{"compound": "NaNdSeS", "space_group": "R3m", "method": "r2SCAN+rVV10 shifted to the HSE06 gap", "remark": "4f levels left out", "onset of direct absorption at 1 per μm [eV]": 3.45, "theoretical onset above band gap [eV]": 0.75, "onset of direct absorption at 10 per μm [eV]": 3.51, "direct absorption at 589 nm [per μm]": 0.00, "efficiency of an ideal solar cell 0.5 μm thick by direct absorption [%]": 1.1}